Calculated properties

Crystal, Symmetry, Method, Mean atomic volume [Å³ per atom]
NaK3TeSeO8, P3m1, DFT-PBEsol, 16.7